Simulation summary

Compound & Symmetry & Functional & Net moment [μB per atom] \\
\hline
Sc$_5$CuIn$_4$ & P4/mmm, no. 123 & r2SCAN & 0.05 \\